First-principles data

compound, symmetry, functional, remark, E_f [eV/atom]
MnCo3Ga4, No. 123, DFT (LDA), doubtful: it includes the strain energy of another functional's geometry, -0.23
Se2I, C2/m, PET-MAD-S 1.6+D3(BJ) (machine-learned potential), -, -0.08
InAl4Sb4As, No. 8, PET-MAD-S 1.6+D3(BJ) (machine-learned potential), -, -0.27
Sc7GaN8, No. 139, DFT (r2SCAN), -, -1.92
SrLi2GeS2Se2, No. 5, AM05, -, -1.21
BaSrTeBr2, No. 10, MACE-MPA-0+D3(BJ) (machine-learned potential), -, -2.15
MgTaIr2, No. 47, DFT-PBEsol, -, -0.52
Hg2MnZnS2Se2, No. 1, OFR2, doubtful: it includes the strain energy of another functional's geometry, -0.46
Pb2Ca2IBr7, No. 8, rev-vdW-DF2, -, -1.72
Al2GeSe, No. 122, r2SCAN+rVV10, -, -0.42
Ge2BiSbSe5, No. 8, SevenNet-0 (machine-learned potential), -, -0.26
Ge3CO8, C2, DFT (r2SCAN), -, -1.50
CaNiGeH, No. 129, MACE-MPA-0 (machine-learned potential), -, -0.56
CaAlSi, No. 74, PET-OMAD-S (machine-learned potential), -, -0.39
KIF2, No. 194, PBEsol+D3(BJ), -, -2.13
In2GeS, No. 122, DFT (r2SCAN), -, -0.35